Simulation summary

single added Rh atom in borophosphosilicate glass of composition B:P:Si = 3:2:14, in charge state +3, E_F = (E_VBM + E_CBM)/2, averaged over the most favourable site per cell
functional: HSE06 on r2SCAN geometries
remark: not checked against measurements; the glass is a bond-switching model
solution energy (against a free Rh atom): 3.79 eV

NiSi2 (nickel silicide) in #225, tantalum incorporated on the silicon sublattice
functional: PBEsol on r2SCAN geometries
remark: not checked against measurements
solution energy (against bulk Ta and bulk Si): 0.98 eV

TiAlN2 (titanium aluminum nitride) in #141, one Cl atom captured by the Al monovacancy, Cl next to 6 N, 3 Ti and 1 Al, one Ti atom on a site of Al after leaving its own, vacancy formation included, Cl drawn from HCl with release of H2, removed Al relative to elemental Al
functional: PBEsol on rescaled r2SCAN geometries
remark: not checked against measurements
solution energy (without zero-point energy): 7.79 eV
solution energy (with zero-point energy from r2SCAN): 7.81 eV

TiSi2 (titanium silicide) in #63, germanium incorporated on the silicon sublattice, lowest-energy inequivalent site
functional: optB86b-vdW on r2SCAN geometries
remark: not checked against measurements
solution energy (against bulk Ge and bulk Si): 0.26 eV

Sn interstitial in a-LaAlO3, in charge state +2, E_F = (E_VBM + E_CBM)/2, averaged over the most favourable site per cell
functional: r2SCAN+rVV10 on r2SCAN geometries
remark: not checked against measurements; a learned potential made the glass
solution energy (against bulk Sn): 0.50 eV
solution energy (against a free Sn atom): -2.88 eV

NbSi2 (niobium silicide) in #180, germanium incorporated on the silicon sublattice
functional: PBEsol on r2SCAN geometries
remark: not checked against measurements
solution energy (against bulk Ge and bulk Si): 0.42 eV

Mo3Si (molybdenum silicide) in #223, indium incorporated on the silicon sublattice
functional: optB86b-vdW on r2SCAN geometries
remark: not checked against measurements
solution energy (against bulk In and bulk Si): 2.09 eV

Ru interstitial in a-CaMgSi2O6, in charge state +3, E_F = (E_VBM + E_CBM)/2, averaged over the most favourable site per cell
functional: r2SCAN
remark: not checked against measurements; a learned potential made the glass
solution energy (against bulk Ru): 4.08 eV
solution energy (against a free Ru atom): -2.20 eV